Calculated properties

gaseous Ni(CO), name: carbonylnickel by G0W0@ωB97X-D3(BJ)//ωB97X-D3(BJ) (remark: not checked against measurements) => electron binding energy of occupied level 7, numbered downward from the highest with degenerate levels taken together 34.1 eV
gaseous LaCl2(NHtBu), name: (tert-butylamido)dichlorolanthanum by G0W0@ωB97X-D3(BJ)//ωB97X-D3(BJ) (remark: not checked against measurements) => electron binding energy of occupied level 7, numbered downward from the highest with degenerate levels taken together 11.6 eV, electron binding energy of occupied level 8, numbered downward from the highest with degenerate levels taken together 12.4 eV, electron binding energy of occupied level 9, numbered downward from the highest with degenerate levels taken together 13.5 eV, electron binding energy of occupied level 10, numbered downward from the highest with degenerate levels taken together 13.6 eV, electron binding energy of occupied level 11, numbered downward from the highest with degenerate levels taken together 14.3 eV, electron binding energy of occupied level 12, numbered downward from the highest with degenerate levels taken together 15.6 eV